CuAl2-type In2Cu, strained +1.5% in shear between [001] and [100] by MACE-MPA-0 (machine-learned potential) => softest optical mode frequency at q = 0 (negative if unstable) 60.79 cm-1
2H-BaNiO3 [P6_3/mmc], uniaxial ε_[0001] = -3%, ε⊥ = 0 by HISS+SOC => softest optical mode frequency at q = 0 (negative if unstable) 58.46 cm-1
RbK4CuO2Te [P4/mmm], at the lattice parameters of RbK4CuO2Se by GGA-PBEsol => softest optical mode frequency at q = 0 (negative if unstable) 66.02 cm-1
CuBC4N4 [P-43m], -2.4% biaxial strain in (001), no Poisson relaxation by r²SCAN => softest optical mode frequency at q = 0 (negative if unstable) 30.22 cm-1, ⟨ε∞⟩ 3.235, polarization-averaged long-wavelength refractive index 1.798, Δn (ne − no) 0.019